Calculations on Fm-3m Au(111) on Fm-3m PaN(100) with r2SCAN+rVV10 yield a work of separation of 2.72 J m⁻², a shortest nearest-neighbour distance across the interface of 3.00 Å and a work function of Au minus that of PaN of 2.61 eV. With r2SCAN+rVV10 with HSE06 band edges, we obtain for hexagonal Tb(0001) on cubic RbCaF3(100) (remark: this method failed a lab check: a barrier's change between two metals on one substrate; 4f levels left out) an E_c − E_F at the interface of 0.766 eV and an E_F − E_v at the interface of 7.95 eV. With r2SCAN+rVV10 with HSE06 band edges, we obtain for F-43m InP(110) on P4/nmm LaOF(100) a valence band lineup (InP measured from LaOF) of 2.83 eV and a conduction band lineup (InP measured from LaOF) of -2.18 eV. With r2SCAN+rVV10, we obtain for the hexagonal YSi2(10-10)/rhombohedral BaTiO3(11-20) interface a shortest nearest-neighbour distance across the interface of 1.67 Å and an interface dipole potential step ΔV of 1.06 eV. With r2SCAN, we obtain for a (110)-oriented surface of Sn2Cd2As3N (No. 5) a γ_surf of 0.60 J m⁻². Calculations on the cubic RbH(100)/hexagonal MoTe2(0001) interface with r2SCAN+rVV10 yield a work of separation of 0.248 J m⁻², a shortest nearest-neighbour distance across the interface of 3.78 Å and an interface dipole potential step ΔV of -0.842 eV. Calculations on the hexagonal MoP(10-11)/cubic HfO2(111) interface with r2SCAN+rVV10 yield a shortest nearest-neighbour distance across the interface of 2.10 Å and an interface dipole potential step ΔV of 0.333 eV. With r2SCAN+rVV10, we obtain for Pnma NiSi(001) on I4/mmm Ca4P2O(001) (remark: this method failed a lab check: work of separation) a work of separation of 1.48 J m⁻². With r2SCAN+rVV10 with HSE06 band edges, we obtain for Pm-3m ZrIr3(110) on P21/c Ba3As14(010) (remark: this method failed a lab check: a barrier's change between two metals on one substrate) an E_c − E_F at the interface of 1.04 eV and an E_F − E_v at the interface of 0.714 eV. Calculations on In0.125Ga0.875As/Al0.25Ga0.75As on AlP0.75Sb0.25(001) with HSE06+SOC yield a conduction band lineup (Al0.25Ga0.75As measured from In0.125Ga0.875As) of 0.333 eV, a valence band lineup (In0.125Ga0.875As measured from Al0.25Ga0.75As) of 0.204 eV, a calculated band gap E_g of In0.125Ga0.875As of 1.10 eV and a calculated band gap E_g of Al0.25Ga0.75As of 1.63 eV. With r2SCAN+rVV10, we obtain for the hexagonal Ti2AlC(0001)/tetragonal NdOBr(001) interface a shortest nearest-neighbour distance across the interface of 2.56 Å and an interface dipole potential step ΔV of 1.22 eV. Calculations on the orthorhombic P2O5(100)/cubic GaAs(110) interface with r2SCAN+rVV10 yield a work of separation of 0.176 J m⁻², a shortest nearest-neighbour distance across the interface of 2.33 Å and an interface dipole potential step ΔV of -0.193 eV. With HSE06+SOC, we obtain for GaN/In0.1875Al0.625Ga0.1875N on GaN(10−10) (remark: this method failed a lab check: barrier for holes) a valence band lineup (GaN measured from In0.1875Al0.625Ga0.1875N) of 0.281 eV. With a dielectric-dependent hybrid+SOC, we obtain for β-Ga2O3/β-Al0.25Ga1.75O3 on β-AlIn0.25Ga0.75O3(001) a conduction band lineup (β-Al0.25Ga1.75O3 measured from β-Ga2O3) of 0.181 eV, a calculated band gap E_g of β-Ga2O3 of 5.10 eV and a calculated band gap E_g of β-Al0.25Ga1.75O3 of 5.30 eV. With r2SCAN, we obtain for an Ir3Zr/amorphous ZrO2 stack (remark: a learned potential made the glass) a Φ_m of the separated electrode of 3.84 eV and a work per unit area to separate the interface without relaxation of 3.23 J m⁻². With r2SCAN+rVV10 with HSE06 band edges, we obtain for Cu(111) on YPO4(100) (zircon structure) an E_c − E_F at the interface of 3.61 eV. Calculations on the hexagonal Mg(10-11)/orthorhombic Ca2Ge(001) interface with r2SCAN+rVV10 yield a shortest nearest-neighbour distance across the interface of 2.83 Å and an interface dipole potential step ΔV of 1.48 eV. With r2SCAN with HSE06 band edges, we obtain for a ReSi/amorphous Al2O3 stack (remark: a learned potential made the glass; doubtful) an E_F − E_v at the interface of 4.30 eV. Calculations on W(110) on ZrO2(110) (polar orthorhombic hafnia structure) with r2SCAN+rVV10 yield an equilibrium interface separation d_eq of 1.97 Å. Calculations on cubic Ge(110) grown on monoclinic Cu2SiSe3(010) with r2SCAN+rVV10 with HSE06 band edges yield a valence band lineup (Ge measured from Cu2SiSe3) of 0.764 eV and a conduction band lineup (Ge measured from Cu2SiSe3) of 0.0216 eV. Calculations on monolayer WSe2 contacted by TaS2 with r2SCAN+rVV10 yield an energy per unit area to separate the interface into unrelaxed slabs of 0.374 J m⁻², an interfacial separation d_int of 3.18 Å, a work function Φ of the contact of 6.13 eV and a change in vacuum level upon adsorption of the 2D material of -0.729 eV. With r2SCAN, we obtain for Y3TaO7 (C2221) a density of 6.35 g/cm³, a ΔE vs. competing phases of -12 meV atom⁻¹ and a crystal binding energy relative to isolated atoms of 7.37 eV per atom. With r2SCAN+rVV10 with HSE06 band edges, we obtain for rhombohedral CaCN2(01-12) grown on cubic CdSe(110) a valence band lineup (CaCN2 measured from CdSe) of -0.0559 eV and a conduction band lineup (CaCN2 measured from CdSe) of 3.41 eV. With r2SCAN, we obtain for GaCdCuS3 (No. 20) a bulk modulus B_0 of 75 GPa.